Calculated properties

Q: What does r2SCAN+rVV10 give for the reaction P=O + NH3 → P(NH2)-OH of one molecule with one P=O bond in amorphous Si₂₈B₆P₄O₇₅ (BPSG, 3 B : 2 P : 14 Si) (at one 1.45 Å bond picked as typical, with the attacked P bonded to O at 1.45, O at 1.56, O at 1.57 and O at 1.58 Å, and the double bond's O to 1 P) (remark: the glass is a bond-switching model)?
A: The zero-point correction to the energy of the molecule beside the bond before it reacts (relative to the free gas and the empty glass) is 0.05 eV, the zero-point correction to the transition-state energy (relative to the free gas and the empty glass) is -0.01 eV and the zero-point correction to the reaction energy (from the free gas and the empty glass) is 0.13 eV.

Q: What does r2SCAN+rVV10 give for the reaction P-O + NH3 → P-NH2 + H-O of one molecule with one P-O bond in phosphosilicate glass with one P to eight Si (modelled as Si32P4O74) (at one 1.55 Å bond picked as typical, with the attacked P bonded to 4 O, and the leaving O to 1 P and 1 Si at an angle of 147° to the bond) (remark: the glass is a bond-switching model)?
A: The zero-point correction to the energy of the molecule beside the bond before it reacts (relative to the free gas and the empty glass) is 0.10 eV, the zero-point correction to the transition-state energy (relative to the free gas and the empty glass) is 0.08 eV and the zero-point correction to the reaction energy (from the free gas and the empty glass) is 0.12 eV.

Q: What does r2SCAN+rVV10 give for the reaction Si-H + H2S → Si-SH + H2 of one molecule with one Si-H bond in non-crystalline SiCN hydrogenated to 39 at.% H (cell formula Si₃₆N₂₂C₂₈H₅₄) (at one 1.49 Å bond picked for a low transition state, with the attacked Si bonded to 1 H, 2 N and 1 C, and the leaving H to 1 Si) (remark: the glass is a bond-switching model)?
A: The zero-point correction to the energy of the molecule beside the bond before it reacts (relative to the free gas and the empty glass) is 0.04 eV and the zero-point correction to the reaction energy (from the free gas and the empty glass, with the by-product removed to the gas) is -0.11 eV.

Q: What does r2SCAN+rVV10 give for the reaction Si-N + H2O → Si-OH + H-N of one molecule with one Si-N bond in Si₂N₂O with an amorphous structure (at one 1.79 Å bond picked for a low transition state, with the attacked Si bonded to 4 N, and the leaving N to 3 Si at angles of 93° and 156° to the bond) (remark: a learned potential made the glass)?
A: The zero-point correction to the energy of the molecule beside the bond before it reacts (relative to the free gas and the empty glass) is 0.11 eV, the zero-point correction to the transition-state energy (relative to the free gas and the empty glass) is 0.01 eV and the zero-point correction to the reaction energy (from the free gas and the empty glass) is 0.13 eV.

Task: estimate the r2SCAN+rVV10 result for the reaction Si-CH3 + H2 → Si-H + CH4 of one molecule with one Si-CH3 bond in amorphous SiC:H with a hydrogen content of 42 at.% (simulation cell Si₄₀C₄₄H₆₀) (at one 1.89 Å bond picked for a low transition state, with the attacked Si bonded to 3 C and 1 Si, and the leaving C to 3 H and 1 Si at angles of 107°, 107° and 119° to the bond) (remark: the glass is a bond-switching model).
Answer: zero-point correction to the energy of the molecule beside the bond before it reacts (relative to the free gas and the empty glass) 0.13 eV and zero-point correction to the reaction energy (from the free gas and the empty glass, with the by-product removed to the gas) 0.16 eV

Q: What does r2SCAN+rVV10 give for the reaction Hf-O + HF → Hf-F + H-O of one molecule with one Hf-O bond in Hf₂Si₂O₅N₂ with an amorphous structure (at one 1.89 Å bond picked as typical, with the attacked Hf bonded to 3 O and 2 N, and the leaving O to 1 Si and 1 Hf at an angle of 157° to the bond) (remark: a learned potential made the glass)?
A: The zero-point correction to the energy of the molecule beside the bond before it reacts (relative to the free gas and the empty glass) is 0.07 eV.

Task: estimate the r2SCAN+rVV10 result for the reaction Si-N + HF → Si-F + H-N of one molecule with one Si-N bond in Si₄O₅N₂ with an amorphous structure (at one 1.71 Å bond picked as typical, with the attacked Si bonded to 1 O and 3 N, and the leaving N to 3 Si at angles of 113° and 119° to the bond) (remark: a learned potential made the glass).
Answer: zero-point correction to the energy of the molecule beside the bond before it reacts (relative to the free gas and the empty glass) 0.07 eV

Task: estimate the r2SCAN+rVV10 result for the reaction Si-C + H2 → Si-H + H-C of one molecule with one Si-C bond in a-SiBCN (8 at.% H, Si₂₈B₂₄N₅₄C₈H₁₀ supercell) (at one 1.9 Å bond picked as typical, with the attacked Si bonded to 2 N and 2 C, and the leaving C to 2 B and 2 Si at angles of 95°, 115° and 130° to the bond) (remark: the glass is a bond-switching model; this glass's gap and easiest reactions may be those of defects).
Answer: zero-point correction to the energy of the molecule beside the bond before it reacts (relative to the free gas and the empty glass) 0.26 eV and zero-point correction to the reaction energy (from the free gas and the empty glass) 0.31 eV

Task: estimate the r2SCAN+rVV10 result for the reaction Si-H + HF → Si-F + H2 of one molecule with one Si-H bond in non-crystalline SiCN hydrogenated to 21 at.% H (cell formula Si₄₆N₃₂C₂₆H₂₈) (at one 1.48 Å bond picked for a low product, with the attacked Si bonded to 1 H and 3 N, and the leaving H to 1 Si) (remark: the glass is a bond-switching model; this glass's gap and easiest reactions may be those of defects).
Answer: zero-point correction to the energy of the molecule beside the bond before it reacts (relative to the free gas and the empty glass) 0.06 eV, zero-point correction to the transition-state energy (relative to the free gas and the empty glass) -0.02 eV and zero-point correction to the reaction energy (from the free gas and the empty glass, with the by-product removed to the gas) -0.14 eV

Task: estimate the r2SCAN+rVV10 result for the reaction Si-O + NH3 → Si-NH2 + H-O of one molecule with one Si-O bond in porous organosilicate glass (SiCOH) with a CH3:Si ratio of 2:3 (Si₂₇C₁₈O₄₅H₅₄ model) (at one 1.64 Å bond picked for a low transition state, with the attacked Si bonded to 3 O and 1 C, and the leaving O to 2 Si at an angle of 131° to the bond) (remark: the glass is a bond-switching model).
Answer: zero-point correction to the energy of the molecule beside the bond before it reacts (relative to the free gas and the empty glass) 0.06 eV, zero-point correction to the transition-state energy (relative to the free gas and the empty glass) 0.09 eV and zero-point correction to the reaction energy (from the free gas and the empty glass) 0.08 eV

Task: estimate the r2SCAN+rVV10 result for the reaction Si-C + H2 → Si-H + H-C of one molecule with one Si-C bond in organosilicate glass (SiCOH) with CH2 as a quarter of its bridges (modelled as Si32C16O48H32) (at one 1.88 Å bond picked for a low transition state, with the attacked Si bonded to 1 O and 3 C, and the leaving C to 2 H and 2 Si at angles of 107°, 108° and 117° to the bond) (remark: the glass is a bond-switching model).
Answer: zero-point correction to the energy of the molecule beside the bond before it reacts (relative to the free gas and the empty glass) 0.10 eV and zero-point correction to the reaction energy (from the free gas and the empty glass) 0.29 eV

Task: estimate the r2SCAN+rVV10 result for the reaction Si-N + HF → Si-F + H-N of one molecule with one Si-N bond in hydrogenated amorphous silicon nitride (SiN:H) with 20% H (modelled as Si44N62H26) (at one 1.78 Å bond picked for a low transition state, with the attacked Si bonded to 4 N, and the leaving N to 1 H and 2 Si at angles of 112° and 133° to the bond) (remark: the glass is a bond-switching model).
Answer: zero-point correction to the energy of the molecule beside the bond before it reacts (relative to the free gas and the empty glass) 0.07 eV